Calculations on tetragonal ordered Nb2.5Ta0.5Ir in No. 115 with SevenNet-l3i5 (machine-learned potential) yield a mean atomic volume of 17.4 Å³ per atom.